r2SCAN meta-GGA gives tetragonal intermetallic MgTiTa in P4/nmm an average volume per atom of 19 A^3/atom.
r2SCAN meta-GGA predicts that YPO2F2 in P-4m2 has an average volume per atom of 12 A^3/atom.
DFT-LDA gives tetragonal SnCdNaKS4 in I-4 (remark: doubtful: it relaxed to a cell whose proportions differ from the given one's by over 8%) an average volume per atom of 25 A^3/atom.
MACE-MPA-0 (machine-learned potential) predicts that monoclinic PbCO2Cl in C2/m (-1% (010) biaxial strain) has an average volume per atom of 18 A^3/atom.
DFT (PBEsol) predicts that rhombohedral magnesium indium phosphide MgIn2P2 in R-3m has an average volume per atom of 22 A^3/atom.
HSE06+D3 predicts that trigonal palladium oxide PdO2 in P-3m1 has an average volume per atom of 11 A^3/atom.
DFT (PBEsol) gives tetragonal lanthanum manganese oxide La2MnO2 in I4/mmm (remark: not the ground state) an average volume per atom of 22 A^3/atom.
r2SCAN meta-GGA gives trigonal zirconium carbide Zr2C in P-31m an average volume per atom of 17 A^3/atom.